Calculated properties

gaseous Y(NMe2)3
functional: PBE0-D3(BJ)
Y-N distance (centre to ligand): 2.154 Å
intrinsic atomic orbital charge on the central Y: 1.27 e
Bader charge on the central Y: 2.08 e

gaseous Y(NH2)2⁺, singlet, cation of: diamidoyttrium
functional: ωB97X-D3(BJ)
Y-N distance (center to ligand): 2.064 Å
N-Y-N angle: 109 degrees

gaseous Y(triaz)3, triaz: 1,3-diisopropyltriazenido
functional: PBE0-D3(BJ)
Y-N distance (centre to ligand): 2.353 Å
intrinsic atomic orbital charge on the central Y: 1.23 e
Bader charge on the central Y: 2.24 e